compound & case & functional & aluminum-hydrogen distance in the activated complex (bond being broken) [Å] & transition-state imaginary-mode wavenumber with immobile slab atoms, sign dropped [1/cm] & Bader charge on the adsorbate in the transition state (net) [e] & ZPE difference between transition state and initial state [eV] \\
\hline
the reaction AlH3(N(CH3)3)* → AlH2(N(CH3)3)* + H* on Al-terminated θ-CuAl2(001) precovered with 6.2 I per nm² & 1.46 nm² cell & rev-vdW-DF2 & 2.17 & 103 & -0.20 & -0.03 \\
reaction AlH3(N(CH3)3)* → AlH2(N(CH3)3)* + H* on Al/Ni-terminated NiAl(110) precovered with 1.2 iPr-amd per nm² & 1.64 nm² cell, iPr-amd: N,N'-diisopropylacetamidinate & rev-vdW-DF2 & 2.32 & 157 & 0.32 & -0.05 \\